DFT results

## CaAcAsTe in R3m, rhombohedral
r2SCAN+rVV10 shifted to the HSE06 gap results
ordinary-ray index of refraction at a wavelength of 589 nm: 3.61
refractive index n_c at 589 nm: 3.64

## SrMnF6 in R-3
r2SCAN+U shifted to the HSE06 gap results
ordinary-ray index of refraction at a wavelength of 589 nm: 1.57
refractive index n_c at 589 nm: 1.58

## Sr2CdCl6 in P2_1/c, monoclinic
r2SCAN+rVV10 shifted to the HSE06 gap results
n(589 nm) at 4° from the a axis: 1.79
refractive index at 589 nm nearly normal to the ab plane: 1.80
refractive index for 589 nm light polarised parallel to the b-axis: 1.81

## LuYO3 in P63/mmc
r2SCAN shifted to the HSE06 gap results
ordinary-ray index of refraction at a wavelength of 589 nm: 1.96
refractive index n_c at 589 nm: 1.90

## C2H6O2S in Cmcm
r2SCAN+rVV10 shifted to the HSE06 gap results
RI at 589 nm (along a): 1.62
refractive index for 589 nm light polarised parallel to the b-axis: 1.61
refractive index n_c at 589 nm: 1.59

## NaGdMo2O8 in I-4, tetragonal
r2SCAN shifted to the HSE06 gap results
ordinary-ray index of refraction at a wavelength of 589 nm: 2.18
refractive index n_c at 589 nm: 2.11

## FrPb2F5 in I4/mmm, tetragonal
r2SCAN+rVV10 shifted to the HSE06 gap results
ordinary-ray index of refraction at a wavelength of 589 nm: 1.88
refractive index n_c at 589 nm: 1.82

## Hf2ON2 in P1, triclinic
r2SCAN shifted to the HSE06 gap results
n(589 nm) at 36° from the a axis: 2.56
n(589 nm) at 54° from the a axis: 2.57
index of refraction at 589 nm along a principal axis tilted 20° from b: 2.58

## KAg2NbBr8 in P-1, triclinic
r2SCAN+rVV10 shifted to the HSE06 gap results
refractive index n for 589 nm light polarised at 13° to the c axis: 2.19
n(589 nm) at 50° from the a axis: 2.31
n(589 nm) at 41° from the a axis: 2.89

## Ca2ZnFeSi4O12 in C2, monoclinic
r2SCAN+U shifted to the HSE06 gap results
refractive index n for 589 nm light polarised at 34° to the c axis: 1.74
refractive index for 589 nm light polarised parallel to the b-axis: 1.75
n(589 nm) at 50° from the a axis: 1.77

## C4H4CdN10 in Pbcn, orthorhombic
r2SCAN+rVV10 shifted to the HSE06 gap results
RI at 589 nm (along a): 6.03
refractive index for 589 nm light polarised parallel to the b-axis: 3.68
refractive index n_c at 589 nm: 6.56

## YAg5Te4 in Immm, orthorhombic
r2SCAN+rVV10 shifted to the HSE06 gap results
RI at 589 nm (along a): 3.28
refractive index for 589 nm light polarised parallel to the b-axis: 3.97
refractive index n_c at 589 nm: 3.63

## Fr3Am(PO4)2 in P-3m1, trigonal
r2SCAN shifted to the HSE06 gap results
ordinary-ray index of refraction at a wavelength of 589 nm: 1.70
refractive index n_c at 589 nm: 1.68

## Sr2OTe in Cmcm
r2SCAN+rVV10 shifted to the HSE06 gap results
RI at 589 nm (along a): 2.28
refractive index for 589 nm light polarised parallel to the b-axis: 2.26
refractive index n_c at 589 nm: 2.31

## RaAtF in P4/nmm, tetragonal
r2SCAN shifted to the HSE06 gap with spin–orbit coupling results
ordinary-ray index of refraction at a wavelength of 589 nm: 2.12
refractive index n_c at 589 nm: 2.10

## Mg14FeVO16 in P4/mmm, tetragonal
r2SCAN+U shifted to the HSE06 gap results
ordinary-ray index of refraction at a wavelength of 589 nm: 1.76
refractive index n_c at 589 nm: 1.78

## Pb2CdO2ICl in Cm, monoclinic
r2SCAN+rVV10 shifted to the HSE06 gap results
refractive index n for 589 nm light polarised at 49° to the c axis: 2.31
refractive index for 589 nm light polarised parallel to the b-axis: 2.40
n(589 nm) at 16° from the a axis: 2.44

## C15H14BrN2O3V in Pc
r2SCAN+rVV10 shifted to the HSE06 gap results
refractive index n for 589 nm light polarised at 29° to the c axis: 1.80
refractive index for 589 nm light polarised parallel to the b-axis: 1.96
n(589 nm) at 28° from the a axis: 2.07

## C15H10BrClO3 in P-1, triclinic
r2SCAN+rVV10 shifted to the HSE06 gap results
refractive index n for 589 nm light polarised at 42° to the c axis: 1.70
refractive index n for 589 nm light polarised at 48° to the c axis: 1.76
n(589 nm) at 37° from the a axis: 2.05

## ordered Ba0.5Ca0.5Te in P6_3/mmc, hexagonal
r2SCAN+rVV10 shifted to the HSE06 gap results
ordinary-ray index of refraction at a wavelength of 589 nm: 2.55
refractive index n_c at 589 nm: 2.71

## C3H3Cu3I3N3 in Pnma, orthorhombic
r2SCAN+rVV10 shifted to the HSE06 gap results
RI at 589 nm (along a): 2.59
refractive index for 589 nm light polarised parallel to the b-axis: 2.50
refractive index n_c at 589 nm: 2.63

## AgAlSe2 in P-4m2, tetragonal
r2SCAN+rVV10 shifted to the HSE06 gap results
ordinary-ray index of refraction at a wavelength of 589 nm: 2.61
refractive index n_c at 589 nm: 2.70
experiment: AgAlSe2 (chalcopyrite, I-42d): refractive index = 2.47

## KPuO2(AsO4) in P-1, triclinic
r2SCAN shifted to the HSE06 gap results
refractive index n for 589 nm light polarised at 14° to the c axis: 1.73
index of refraction at 589 nm along a principal axis tilted 33° from b: 1.77
n(589 nm) at 52° from the a axis: 1.81

## LaPaSe4 in P4/mmm
r2SCAN+rVV10 shifted to the HSE06 gap results
ordinary-ray index of refraction at a wavelength of 589 nm: 3.95
refractive index n_c at 589 nm: 3.88